First-principles data

Crystal	Symmetry	System	Method	Remark	Result
Te	C2/m	at 4 GPa	WC	-	density of states within about 0.4 eV of the Fermi energy 0.528 states/eV per atom
ordered PtS₀.₇₅Se₀.₇₅Te₀.₅	Pm, no. 6	-	DFT-PBE	-	density of states within about 0.4 eV of the Fermi energy 0.243 states/eV per atom
Co₂Ni₃Si₁₀	Immm, no. 71	+2.4% uniaxial strain along [010], other dimensions held	optB88-vdW	-	density of states within about 0.4 eV of the Fermi energy 0.184 states/eV per atom
TaNbVN3	P-6m2	P-6m2 order with 14% unlike pairs	DFT-PBEsol	-	density of states within about 0.4 eV of the Fermi energy 0.146 states/eV per atom
Ir3O8	Cmmm	-	DFT-PBE	-	density of states within about 0.4 eV of the Fermi energy 0.713 states/eV per atom
CsK₂	P6₃/mmc, no. 194	-2% biaxial strain in the (0001) plane	DFT (LDA)	-	density of states within about 0.4 eV of the Fermi energy 0.825 states/eV per atom; ⟨σ∥⟩ (tension positive) -0.171 GPa
Nb₃MoS₈	Pmm2, no. 25	+2% uniaxial strain along [001], other dimensions held	GFN1-xTB (tight binding)	doubtful: it relaxed to a cell whose proportions differ from the given one's by over 8%	density of states within about 0.4 eV of the Fermi energy 0.725 states/eV per atom; E_strained − E_unstrained 2.312 meV atom⁻¹; uniaxial tensile stress (negative in compression) 1.982 GPa
Fe15Co	Pm-3m	+2% uniaxial strain along [001]	DFT-PBEsol	-	density of states within about 0.4 eV of the Fermi energy 0.842 states/eV per atom; spin polarization near the Fermi level 25.00 %; highest spin moment of any atom 2.347 Bohr magnetons; E_strained − E_unstrained 2.618 meV atom⁻¹; uniaxial tensile stress (negative in compression) 3.617 GPa
ZrHf₂TaSi₈	C222, no. 21	on the lattice of ZrTi2TaSi8	DFT-r2SCAN	-	density of states within about 0.4 eV of the Fermi energy 0.222 states/eV per atom
Ti₃ReS₇Te	P3m1, no. 156	-	r2SCAN+rVV10	-	density of states within about 0.4 eV of the Fermi energy 0.553 states/eV per atom; spin polarization near the Fermi level 22.27 %; highest spin moment of any atom 0.649 Bohr magnetons
BaPb3	R-3m	+1% uniaxial strain along [0001]	PBE+D3(BJ)	-	density of states within about 0.4 eV of the Fermi energy 0.483 states/eV per atom; E_strained − E_unstrained 0.652 meV atom⁻¹; uniaxial tensile stress (negative in compression) 0.545 GPa
Ti₃CN₂	C2/c, no. 15	-	TPSS	-	density of states within about 0.4 eV of the Fermi energy 0.335 states/eV per atom
ordered W₀.₇₅Mo₀.₂₅Si₂	C2/m, no. 12	-	DFT-PBE	-	density of states within about 0.4 eV of the Fermi energy 0.124 states/eV per atom
Zr₂WVO₈	Cmmm, no. 65	-	DFT-r2SCAN	-	density of states within about 0.4 eV of the Fermi energy 0.292 states/eV per atom; spin polarization near the Fermi level 71.25 %; highest spin moment of any atom 1.942 Bohr magnetons
V₄InC₃	P6₃/mmc, no. 194	-	TPSS	-	density of states within about 0.4 eV of the Fermi energy 0.467 states/eV per atom
HfCo6Ge6	P6/mmm	-	DFT-PBE	-	density of states within about 0.4 eV of the Fermi energy 0.682 states/eV per atom
TiNb₃Co₈	P4̄m2, no. 115	-	PBE+rVV10L	-	density of states within about 0.4 eV of the Fermi energy 1.563 states/eV per atom; spin polarization near the Fermi level -8.91 %; highest spin moment of any atom 0.356 Bohr magnetons
WTiO₄	Pmn2₁, no. 31	-	DFT-PBE	doubtful: the average over energy may be far from the value at the Fermi level itself, and can even change the other way	density of states within about 0.4 eV of the Fermi energy 0.422 states/eV per atom
ordered Zn₀.₅Cd₀.₅Ni₂O₄	F4̄3m, no. 216	-	DFT (LDA)	-	density of states within about 0.4 eV of the Fermi energy 0.622 states/eV per atom; spin polarization near the Fermi level 50.09 %; highest spin moment of any atom 0.599 Bohr magnetons
TiCd₂	P6₃/mmc, no. 194	-	optB88-vdW	-	density of states within about 0.4 eV of the Fermi energy 0.727 states/eV per atom; spin polarization near the Fermi level -5.89 %; highest spin moment of any atom 1.431 Bohr magnetons
SnZr₂WTe₈	P3m1, no. 156	-	rev-vdW-DF2	-	density of states within about 0.4 eV of the Fermi energy 0.547 states/eV per atom
NbWMo₂S₈	Pmm2, no. 25	+4.5% shear strain between [100] and [001]	GFN1-xTB (tight binding)	-	density of states within about 0.4 eV of the Fermi energy 0.361 states/eV per atom; E_strained − E_unstrained 6.198 meV atom⁻¹; shear stress σs 2.584 GPa
Co4B3	C2/c	-0.5% uniaxial strain along [001]	DFT-PBE	-	density of states within about 0.4 eV of the Fermi energy 0.950 states/eV per atom; spin polarization near the Fermi level -24.19 %; highest spin moment of any atom 0.319 Bohr magnetons; E_strained − E_unstrained 0.154 meV atom⁻¹; uniaxial tensile stress (negative in compression) -1.081 GPa
ordered Ta₀.₅Nb₀.₅WO₄	Cmm2, no. 35	+2% biaxial strain in the (010) plane	DFT-PBEsol	doubtful: the cells may differ in a second way, such as a distortion that only some of them made, so their differences needn't come from the stated change	density of states within about 0.4 eV of the Fermi energy 0.353 states/eV per atom; E_strained − E_unstrained 22.45 meV atom⁻¹; ⟨σ∥⟩ (tension positive) 9.723 GPa